Computed values

indium gallium zinc oxide (P2/m), F–F complex (F_O–F_i), Ga and Zn ordered in rows, charge 0, on the O site with 2 Ga at 1.89 to 1.90 Å and 2 Zn at 1.99 to 2.34 Å, atom: F with 1 Ga at 1.90 Å, 2 Zn at 1.95 to 2.16 Å, 1 F at 2.24 Å and 2 O at 2.35 to 2.36 Å, part of the defect / r²SCAN / Bader charge of F (ground state): -0.78 e
m-hafnium(IV) oxide, Ag substituting for Hf, minimum-energy configuration at every charge state / r²SCAN (remark: not checked against measurements) / relaxation volume (charge -2, Fermi level at the valence band top): 7.6 Å³ / relaxation volume (charge -2, Fermi level at the conduction band bottom): 5.9 Å³